{"formula": "amorphous InGaZnO4", "case": "Ga atom (bonded to 4 O; 3.49 Å from the defect) at an O vacancy (charge 0; the missing O was bonded to 3 In; nearest metals In at 1.7 Å, In at 1.8 Å, In at 2.1 Å, Zn at 3.1 Å and In at 3.2 Å)", "xc": "r2SCAN", "remark": "such values missed their lab check; a learned potential made the glass", "⁷¹Ga NMR quadrupolar coupling parameter C_Q [MHz]": -15.4, "quadrupolar asymmetry parameter ηQ": 0.41}
{"formula": "amorphous Ga-Zn mixed oxide with a molar Ga-to-Zn ratio of 1:2", "case": "Ga atom (bonded to 4 O at 1.83 to 1.89 Å), melt-quench model no. 1, without defects", "xc": "HSE06 on r2SCAN geometries", "remark": "such values missed their lab check; a learned potential made the glass", "⁷¹Ga NMR quadrupolar coupling parameter C_Q [MHz]": 17.1}
{"formula": "amorphous multicomponent oxide with In, Ga and Zn cations in a mole ratio of 1:3:2", "case": "Ga atom (neighbours O at 1.82, 1.86 and 1.93 Å; H at 1.55 Å; nearest metal Ga at 3.20 Å; 1.55 Å from the defect) at an O vacancy holding one H (charge -1; as H on metal; the missing O was bonded to 2 Ga and 1 Zn; nearest metals Zn at 1.2 Å, Ga at 1.8 Å, Ga at 2.2 Å, Zn at 3.1 Å and Zn at 3.6 Å)", "xc": "r2SCAN", "remark": "such values missed their lab check; a learned potential made the glass; metals trap two of the electrons, and in HSE06 such forms are almost never as stable as charge +1; includes a lasting rearrangement of the glass; the sign means little, as η is near 1", "⁷¹Ga NMR quadrupolar coupling parameter C_Q [MHz]": -28.8, "quadrupolar asymmetry parameter ηQ": 0.89}
{"formula": "amorphous multicomponent oxide with In, Ga and Zn cations in a mole ratio of 1:4:1", "case": "Ga atom (bonded to 4 O; 3.82 Å from the defect) at interstitial H (charge -1; as a hydroxyl; nearest metals Ga at 2.4 Å, Zn at 2.5 Å, Zn at 2.5 Å, Ga at 2.8 Å and In at 3.0 Å)", "xc": "r2SCAN", "remark": "such values missed their lab check; a learned potential made the glass; it may ionize in a larger cell; metals trap two of the electrons, and in HSE06 such forms are almost never as stable as charge +1", "⁷¹Ga NMR quadrupolar coupling parameter C_Q [MHz]": -17.4, "quadrupolar asymmetry parameter ηQ": 0.17}
{"formula": "amorphous Ga₂O₃", "case": "Ga atom (bonded to 4 O at 1.77 to 2.00 Å), melt-quench model no. 1, without defects", "xc": "r2SCAN", "remark": "such values missed their lab check; a learned potential made the glass; the sign means little, as η is near 1", "⁷¹Ga NMR quadrupolar coupling parameter C_Q [MHz]": 30.0, "quadrupolar asymmetry parameter ηQ": 0.93}
{"formula": "amorphous multicomponent oxide with In, Ga and Zn cations in a mole ratio of 3:2:1", "case": "Ga atom (with a share of the trapped electrons; neighbours O at 1.85, 1.89 and 1.92 Å; nearest metal In at 2.69 Å; 1.4 Å from the defect) at an O vacancy (charge 0; the missing O was bonded to 3 In and 1 Ga; nearest metals Ga at 1.4 Å, In at 1.8 Å, In at 2.3 Å, In at 2.9 Å and Ga at 3.7 Å)", "xc": "LAK on r2SCAN geometries", "remark": "such values missed their lab check; a learned potential made the glass; the structure isn't a minimum in HSE06", "⁷¹Ga NMR quadrupolar coupling parameter C_Q [MHz]": -15.7, "quadrupolar asymmetry parameter ηQ": 0.46}
{"formula": "amorphous In-Ga mixed oxide with a molar In-to-Ga ratio of 1:1", "case": "Ga atom (bonded to 5 O; 2.16 Å from the defect) at an O vacancy holding one H (charge +1; as H on metal; the missing O was bonded to 1 In and 2 Ga; nearest metals Ga at 1.8 Å, Ga at 2.2 Å, In at 2.5 Å, Ga at 2.8 Å and In at 3.6 Å)", "xc": "r2SCAN", "remark": "such values missed their lab check; a learned potential made the glass", "⁷¹Ga NMR quadrupolar coupling parameter C_Q [MHz]": 28.4, "quadrupolar asymmetry parameter ηQ": 0.71}
{"formula": "amorphous Ga-Zn mixed oxide with a molar Ga-to-Zn ratio of 1:1", "case": "Ga atom (bonded to 4 O at 1.80 to 1.93 Å), melt-quench model no. 2, without defects", "xc": "r2SCAN", "remark": "such values missed their lab check; a learned potential made the glass", "⁷¹Ga NMR quadrupolar coupling parameter C_Q [MHz]": 18.8, "quadrupolar asymmetry parameter ηQ": 0.72}
{"formula": "amorphous In-Ga-Zn oxide (In:Ga:Zn = 4:2:3)", "case": "Ga atom (bonded to 4 O and 1 H; to 4 O without the defect; 1.97 Å from the defect) at interstitial H (charge -1; as H on metal; nearest metals In at 1.9 Å, Ga at 2.0 Å, Ga at 2.1 Å, Ga at 2.8 Å and Zn at 3.4 Å)", "xc": "HSE06 on r2SCAN geometries", "remark": "such values missed their lab check; a learned potential made the glass; usually not the lowest form at this charge", "⁷¹Ga NMR quadrupolar coupling parameter C_Q [MHz]": -18.1}
{"formula": "amorphous multicomponent oxide with In, Ga and Zn cations in a mole ratio of 1:1:2", "case": "Ga atom (bonded to 4 O; 3.85 Å from the defect) at an O vacancy holding one H (charge -1; as H on metal; the missing O was bonded to 2 In and 2 Zn; nearest metals In at 1.7 Å, Zn at 1.9 Å, Zn at 2.0 Å, Zn at 2.6 Å and Zn at 3.3 Å)", "xc": "HSE06 on r2SCAN geometries", "remark": "such values missed their lab check; a learned potential made the glass; it may ionize in a larger cell; metals trap two of the electrons, and in HSE06 such forms are almost never as stable as charge +1; includes a lasting rearrangement of the glass", "⁷¹Ga NMR quadrupolar coupling parameter C_Q [MHz]": 22.8}
{"formula": "amorphous Ga-Zn mixed oxide with a molar Ga-to-Zn ratio of 5:1", "case": "Ga atom (bonded to 4 O at 1.81 to 1.89 Å), melt-quench model no. 2, without defects", "xc": "r2SCAN", "remark": "such values missed their lab check; a learned potential made the glass", "⁷¹Ga NMR quadrupolar coupling parameter C_Q [MHz]": 30.4, "quadrupolar asymmetry parameter ηQ": 0.34}
{"formula": "amorphous multicomponent oxide with In, Ga and Zn cations in a mole ratio of 3:1:1", "case": "Ga atom (bonded to 4 O; to 5 O without the defect; 3.88 Å from the defect) at interstitial H (charge +1; as a hydroxyl; nearest metals In at 2.6 Å, Zn at 2.7 Å, In at 2.7 Å, Ga at 2.7 Å and In at 2.8 Å)", "xc": "LAK on r2SCAN geometries", "remark": "such values missed their lab check; a learned potential made the glass", "⁷¹Ga NMR quadrupolar coupling parameter C_Q [MHz]": 20.1}